Computed values

r2SCAN+U run on CuNi2O3 (C2/m) finished: theoretical least direct gap = 1.48 eV
DFT-PBE run on Ta3Co (Pm-3n, #223) finished: density = 15.24 g/cm³, energy above competing phases = 95 meV/atom, cohesive energy = 7.45 eV/atom, states at Fermi level = 0.57 per eV per atom
r2SCAN+rVV10 run on Ta3Ni2Si (Fd-3m, #227) finished: energy of formation = -0.43 eV per atom
DFT-PBE run on BaCd2Sb2 (P-3m1, #164) finished: energy of formation = -0.56 eV per atom
r2SCAN+U run on uranyl chloride (UO2Cl2) (Pnma, #62) finished: density = 5.23 g/cm³ [experimental value: density = 5.43 g/cm³]
DFT-HSE06 run on TlSnBr3 (R3, #146) finished: theoretical band gap = 2.19 eV
DFT-r2SCAN run on Cr2MnB4 (Immm, #71) finished: largest atomic moment = 2.66 μB, magnetisation = 0.00 T, size of the spin polarisation at Fermi level = 0.0 %, lead of parallel spins over the best other order = -15 meV per magnetic atom
DFT-PBE run on LaRuGe (P4/nmm, #129) finished: density = 7.74 g/cm³, energy above competing phases = -28 meV/atom, cohesive energy = 5.58 eV/atom, states at Fermi level = 0.84 per eV per atom
DFT-PBE run on ZrTa2Os3Si3 (Ima2, #46) finished: net moment = 0.00 μB per atom
DFT-r2SCAN run on VGa3 (C2/m) finished: density = 7.16 g/cm³, energy above competing phases = 108 meV/atom, cohesive energy = 3.42 eV/atom, states at Fermi level = 0.37 per eV per atom
DFT-r2SCAN run on Zr2CuH2 (I4/mmm) finished: volume = 12.5 Å³ per atom
DFT-r2SCAN run on Sr2WO4F2 (P-1, #2), gap: HSE06, wavelength: 589, thickness: 500 finished: theoretical Kane energy of the transition across the least direct gap = 0.00 eV
DFT-PBE run on Li4YAl8 (I4/mmm) finished: volume = 17.9 Å³ per atom
r2SCAN+D4 run on Ti5Te6 (C2/m, #12) finished: volume = 24.4 Å³ per atom
DFT-r2SCAN run on Ba2ZnAlSi2 (P-6m2, #187) finished: energy of formation = -0.46 eV per atom
DFT-PBE run on LiFeSiO4 (Pc) finished: theoretical band gap = 1.52 eV